Simulation summary

Task: estimate the r²SCAN+rVV10 result for Zn3O2(CO3) [C2].
Answer: calculated smallest valence-to-conduction band separation at the same k-point 2.84 eV

Task: estimate the DFT (r2SCAN) result for NbS [Pnma].
Answer: E_form -1.11 eV atom⁻¹

Q: What does r²SCAN+U give for Ni2FeF7 [P4/mmm]?
A: The calculated density is 3.76 g/cm3 and the energy above the lowest-energy combination of other phases is 146 meV per atom.

Task: estimate the DFT (r2SCAN) result for Mn2Pd3S6 [P-3m1].
Answer: elastic shear modulus 25 GPa and modulus of elasticity 65 GPa